First-principles data

Within DFT (PBEsol), CaLaNi2As2 (No. 164) is found to have a lowest Γ-point phonon frequency excluding acoustic modes (imaginary reported as negative) of 74.97 cm⁻¹, a 300 K lattice-scattering resistivity in the basal plane of 13.45 micro-ohm cm, an EPC constant λ of 0.194 and an electron mean free path at room temperature of 13.09 nm.
ZrS3 (P21/m) (+2% uniaxial strain along [100]) was studied in r2SCAN+D3(BJ), where its lowest Γ-point phonon frequency excluding acoustic modes (imaginary reported as negative) equals 82.01 cm⁻¹.
NaCuHgHfSSe3 (No. 1) was studied in DFT (r2SCAN), where its lowest Γ-point phonon frequency excluding acoustic modes (imaginary reported as negative) equals 32.28 cm⁻¹.
Within hybrid DFT (HSE06), Sc4RuAg3 (P4/mmm) is found to have a lowest Γ-point phonon frequency excluding acoustic modes (imaginary reported as negative) of 63.66 cm⁻¹.
Cd4Cu (No. 139) was studied in hybrid DFT (HSE06), where its lowest Γ-point phonon frequency excluding acoustic modes (imaginary reported as negative) equals 45.10 cm⁻¹.
Within vdW-DF3-opt1, SbS (P-3m1) is found to have a lowest Γ-point phonon frequency excluding acoustic modes (imaginary reported as negative) of 21.92 cm⁻¹.
Nb5CN4 (P-6m2) was studied in DFT (PBEsol), where its lowest Γ-point phonon frequency excluding acoustic modes (imaginary reported as negative) equals 110.6 cm⁻¹, its 300 K lattice-scattering resistivity in the basal plane equals 16.10 micro-ohm cm, its phonon contribution to the c-axis resistivity at room temperature equals 47.29 micro-ohm cm, its EPC constant λ equals 0.194 and its electron mean free path at room temperature equals 10.86 nm.
Within MACE-MPA-0 (machine-learned potential), Mg2Pb4S5Se (Pmm2) is found to have a lowest Γ-point phonon frequency excluding acoustic modes (imaginary reported as negative) of -126.2 cm⁻¹.
LaCu2Al (No. 166) was studied in hybrid DFT (HSE06), where its lowest Γ-point phonon frequency excluding acoustic modes (imaginary reported as negative) equals 104.6 cm⁻¹.
CClN (No. 59) (at 1.5 gigapascals) was studied in HSE06+D3, where its lowest Γ-point phonon frequency excluding acoustic modes (imaginary reported as negative) equals 74.66 cm⁻¹.
CaAg2GeS4 (No. 23) ([100] axis strained uniaxially by +0.75%) was studied in hybrid DFT (HSE06), where its lowest Γ-point phonon frequency excluding acoustic modes (imaginary reported as negative) equals 42.80 cm⁻¹.
TaAu (P4/nmm) (+2.4% uniaxial strain along [100]) was studied in EAM (force field), where its lowest Γ-point phonon frequency excluding acoustic modes (imaginary reported as negative) equals 46.84 cm⁻¹.
Within MACE-MPA-0 (machine-learned potential), ZrNi2Cu (No. 139) is found to have a lowest Γ-point phonon frequency excluding acoustic modes (imaginary reported as negative) of 128.5 cm⁻¹.
Within DFT (r2SCAN), Hg2Ge2P3As (No. 5) is found to have a lowest Γ-point phonon frequency excluding acoustic modes (imaginary reported as negative) of 35.32 cm⁻¹.
Within GAM, stannite-type Cu2CdSnTe4 ([100] axis strained uniaxially by +2.25%) is found to have a lowest Γ-point phonon frequency excluding acoustic modes (imaginary reported as negative) of 43.35 cm⁻¹.
Within PBE0+SOC, Zn2TiGeO6 (No. 146) is found to have a lowest Γ-point phonon frequency excluding acoustic modes (imaginary reported as negative) of 110.7 cm⁻¹.